Calculations on LaAuO3 (space group Pbcm) with an optimally tuned hybrid with spin-orbit coupling yield a calculated Eg of 3.76 eV.
Measurements on Co2FeAl (Fm-3m) find a saturation moment per atom of 1.32 μB (low temperature compared to Tc, SQUID magnetometry). Calculations on Co2FeAl (space group Fm-3m) with PBE yield a magnetic moment per atom of 1.25 μB per atom.
With r2SCAN, we obtain for B3O4F (space group Pca21) a magnetic moment per atom of 0.00 μB per atom.
With HSE06, we obtain for CuGaTeI (space group P3m1) a calculated Eg of 1.69 eV.
Calculations on Eu2SiS4 (space group P21/m) with PBE yield a largest atomic magnetic moment of 6.84 Bohr magnetons, a μ0M of 0.98 T, an abs((N_↑ − N_↓)/(N_↑ + N_↓)) at EF of 100 % and an energy change from FM to the most stable non-FM ordering of 2 meV per magnetic atom.
With r2SCAN+rVV10, we obtain for Ta8CoTe (space group P4/nmm) a ρ of 14.73 g cm⁻³, an atomization energy per atom of 7.39 eV/atom and a density of states at the Fermi level of 0.82 per eV per atom.
With PBE, we obtain for K2UO4 (space group I4/mmm) a magnetic moment per atom of 0.00 μB per atom.
Calculations on La2RhI2 (space group R-3m) with PBE yield a cell volume per atom of 38.1 Å^3/atom.